| formula | space group | case | functional | remark | κ$_{lat}$ at room temperature with the defect modeled as a pure force-constant perturbation [W m⁻¹ K⁻¹] |
|---|---|---|---|---|---|
| alpha-Al2O3 | R-3c | Mg on Al's site, charge -1, no free-carrier scattering, 1e20 defects/cm³, averaged over directions | r²SCAN + T-matrix and Boltzmann transport | this method missed its lab check on dopants that give free carriers; the defect's scattering is probably a little low | 37.9 |